DFT results

HSE12s run on InGaAl₄N₄P₂ (No. 8) finished: density of states within about 0.4 eV of the Fermi level = 0.039 states/eV per atom, energy of mixing from InAl2N2P and GaAl2N2P in the P3m1 structure = -1.179 meV/atom
GGA-PBEsol run on Au₂InO₄ (No. 88) finished: density of states within about 0.4 eV of the Fermi level = 0.462 states/eV per atom
r²SCAN run on Hf₂Pt₂S₂Te₅Se (No. 8) finished: density of states within about 0.4 eV of the Fermi level = 0.213 states/eV per atom, shear modulus (Hill average) = 16.59 GPa, Young's modulus (Hill average) = 40.41 GPa, Poisson's ratio (Hill average) = 0.218, longitudinal speed of sound in a polycrystal = 2.406 km/s, transverse speed of sound in a polycrystal = 1.445 km/s
r²SCAN run on Sr₂CaCo₃Si₆ (No. 12) finished: density of states within about 0.4 eV of the Fermi level = 0.697 states/eV per atom, shear modulus (Hill average) = 59.57 GPa, Young's modulus (Hill average) = 147.8 GPa, Poisson's ratio (Hill average) = 0.240, longitudinal speed of sound in a polycrystal = 6.370 km/s, transverse speed of sound in a polycrystal = 3.725 km/s
r²SCAN run on Cu₃SbS₄ (No. 215) finished: density of states within about 0.4 eV of the Fermi level = 0.309 states/eV per atom
GGA-PBEsol run on NbFeNiIn (No. 44) finished: density of states within about 0.4 eV of the Fermi level = 0.739 states/eV per atom, spin polarisation near the Fermi level = -5.99 %, highest zone-centre vibration of the computed cell = 235.8 cm⁻¹, largest spin moment on one atom = 1.390 μB
GGA-PBEsol run on CuFeS2 (C2) finished: density of states within about 0.4 eV of the Fermi level = 0.904 states/eV per atom
LAK run on PtAg₂Au (No. 123) finished: density of states within about 0.4 eV of the Fermi level = 0.300 states/eV per atom
r²SCAN run on Ti₆FeRuRh₄ (No. 139) finished: density of states within about 0.4 eV of the Fermi level = 0.848 states/eV per atom, highest zone-centre vibration of the computed cell = 302.6 cm⁻¹, energy of mixing from Ti3FeRh2 and Ti3RuRh2 in the P4/mmm structure = 5.891 meV/atom
LDA run on Fe3CoNi (Cmcm) finished: density of states within about 0.4 eV of the Fermi level = 1.320 states/eV per atom, spin polarisation near the Fermi level = -25.21 %, largest spin moment on one atom = 2.369 μB
GGA-PBEsol run on CuSb₂ (No. 58) finished: density of states within about 0.4 eV of the Fermi level = 0.467 states/eV per atom
GGA-PBEsol run on Ti4FeCd (P4/mmm) finished: density of states within about 0.4 eV of the Fermi level = 0.827 states/eV per atom, highest zone-centre vibration of the computed cell = 340.9 cm⁻¹
GGA-PBEsol run on Sc₆Ni₂RuIr₃ (No. 12) (remark: doubtful: it relaxed to a cell whose proportions differ from the given one's by over 8%) finished: density of states within about 0.4 eV of the Fermi level = 0.435 states/eV per atom, shear modulus (Hill average) = 63.56 GPa, Young's modulus (Hill average) = 168.0 GPa, highest zone-centre vibration of the computed cell = 292.8 cm⁻¹, energy of mixing from Sc2RuIr and Sc2NiIr in the P4/mmm structure = -11.78 meV/atom, Poisson's ratio (Hill average) = 0.322
LDA run on TaCo₅ (No. 65) finished: density of states within about 0.4 eV of the Fermi level = 1.253 states/eV per atom, spin polarisation near the Fermi level = -26.67 %, largest spin moment on one atom = 1.179 μB
GAM run on HfTaNb₄N₆ (No. 187) finished: density of states within about 0.4 eV of the Fermi level = 0.257 states/eV per atom
BLYP run on Sc₃PS₂ (No. 12) finished: density of states within about 0.4 eV of the Fermi level = 0.484 states/eV per atom